Simulation summary

We ran r2SCAN+rVV10 on K₂GaAs₂ (space group P2₁/c) and found that its electron density-of-states effective mass is 1.9 m_0, its 300 K effective density of conduction-band states NC is 6.7e+19 cm^-3, its energy separation to the next conduction band is 0.00 eV, its effective hole mass is 2.1 m_0, its valence-band density-of-states effective mass is 2.6 m_0 and its Nv at 300 K is 1.1e+20 cm^-3.